Calculated properties

GGA-PBEsol run on Li₂Ag [#160], (112̄0)-oriented surface, 5.9 Å film finished: theoretical bandgap energy = 0.00 eV
GGA-PBEsol run on IrSi₂ [#225], (1 1 1)-oriented surface, 9.8 Å film finished: WF = 5.12 eV
GGA-PBE run on FeSbAs [Pmn21], (100) surface, 6.0 Å film (remark: doubtful) finished: surface energy σ = 1.12 J/m²
r2SCAN+D3(BJ)-ATM+SOC run on 1T-titanium ditelluride finished: DOS within ~0.2 eV of EF = 0.417 states/eV per atom, average band velocity magnitude at EF = 4.509 10⁵ m/s